Computed values

LuSc2S4 (C2/m) by GGA-PBEsol -> minimum optical phonon frequency ω_min at the Γ point (imaginary modes negative) 117.2 1/cm
Cu2SiS3 (Imm2) by GGA-PBEsol -> minimum optical phonon frequency ω_min at the Γ point (imaginary modes negative) 68.95 1/cm
ZnHg3S2Te2 (R3m), on the lattice of CdHg3S2Te2 by vdW-DF2 -> minimum optical phonon frequency ω_min at the Γ point (imaginary modes negative) 17.27 1/cm
AlIn3NP3 (Cm) by PET-MAD-S 1.6 (machine-learned potential) -> minimum optical phonon frequency ω_min at the Γ point (imaginary modes negative) 60.06 1/cm
D019 WCo3 (P6_3/mmc), -3% biaxial strain in the (10-10) plane by GGA-PBEsol -> minimum optical phonon frequency ω_min at the Γ point (imaginary modes negative) 103.8 1/cm
white tin (Sn), -2.4% uniaxial strain along [100] by GGA-PBEsol -> minimum optical phonon frequency ω_min at the Γ point (imaginary modes negative) 38.09 1/cm, λ_e-ph 0.803, average distance an electron travels between collisions at 300 K 8.882 nm; vs experiment: unstrained Sn (I41/amd): electron–phonon coupling constant = 0.72 (tunnelling)
ferroelectric LiTaO3 (R3c), -1.5% uniaxial strain along [0001] by GGA-PBEsol -> minimum optical phonon frequency ω_min at the Γ point (imaginary modes negative) 137.6 1/cm, lattice thermal conductivity at 300 K, averaged over x, y and z 6.278 W m-1 K-1, basal-plane (⊥ c) lattice thermal conductivity at T = 300 K 5.567 W m-1 K-1, mean κ_lat of the monoisotopic crystal at T = 300 K 6.291 W m-1 K-1; vs experiment: unstrained LiTaO3 (R3c): thermal conductivity = 4.04 W/(m K) (congruent, 48.5% Li/(Li+Ta), bulk), thermal conductivity = 4.2 W/(m K) (single crystal)
In6NP2As3 (P3m1), -1% biaxial strain in the (0001) plane by PET-OMAD-S (machine-learned potential) -> minimum optical phonon frequency ω_min at the Γ point (imaginary modes negative) 26.96 1/cm